Simulation summary

Calculations on the (001) surface of MoCoNi2 [Cmcm] (4.1 Å film) with EAM (force field) yield a surface energy γ of 1.71 J m⁻².

Calculations on BaCuSn [P4/nmm] with DFT-PBEsol yield a lowest ω_opt(Γ) (< 0 if imaginary) of 26.05 1/cm.